First-principles data

compound & symmetry & case & method & remark & result \\
\hline
CsK3Pt2C4 & P3m1 & - & DFT-PBE & doubtful & low-frequency dielectric constant 12.9 \\
Cu$_{2}$NI & C2, no. 5 & - & DFT-PBEsol & - & calculated bandgap 0.00 eV \\
ordered Hf$_{0.5}$Zr$_{0.5}$S$_{1.5}$Se$_{0.5}$ & P3m1, no. 156 & substitutional As impurity at the S site (site 1 of 3), sublattice concentration 1/12 & DFT-PBE & doubtful: it includes the strain energy of another functional's geometry & ΔE$_{sub}$ 2.78 eV \\
LiRh$_{2}$Si$_{2}$ & P4/mbm, no. 127 & neutral Li on the Si site, 30-site supercell, all Δμ = 0 relative to the elemental phases & DFT-PBEsol & doubtful: it includes the strain energy of another functional's geometry & ΔE$_{f}$ 0.17 eV \\